DFT results

[PBEsol on HSE06 geometries] diamond cubic Si in Fd-3m, interstitial Nb, charge +2, spin 3/2, about Td symmetry, nucleus: Nb with 10 Si at 2.49 to 2.79 Å, part of the defect and with the most spin (remark: not checked against measurements; sensitive to the k-mesh): quadrupole coupling eQVzz/h of ⁹³Nb = 0.00 MHz